DFT results

Compound & System & Method & Remark & Quadrupole coupling C_Q of ⁶⁷Zn [MHz] \\
\hline
amorphous InGaZnO$_4$ generated with a cooling rate of 3 K/ps & Zn atom (bonded to 5 O at 1.96 to 2.36 Å), quenched, defect-free, sample ID 5 & LAK on r²SCAN geometries & such values missed their lab check; a learned potential made the glass & 27.8 \\
a-GaZnO (Ga:Zn = 2:1) & Zn atom (bonded to 5 O at 1.92 to 2.49 Å), quenched, defect-free, sample ID 2 & HSE06 on r²SCAN geometries & such values missed their lab check; a learned potential made the glass & 21.2 \\
amorphous In-Ga-Zn oxide (In:Ga:Zn = 1:1:2) & Zn atom (bonded to 5 O; 2.45 Å from the defect) at interstitial H (charge -1; as a hydroxyl; nearest metals Zn at 2.3 Å, Zn at 2.5 Å, Zn at 2.6 Å, In at 2.9 Å and Zn at 2.9 Å) & LAK on r²SCAN geometries & such values missed their lab check; a learned potential made the glass; it may ionize in a larger cell; metals trap two of the electrons, and in HSE06 such forms are almost never as stable as charge +1; includes a lasting rearrangement of the glass & -12.0 \\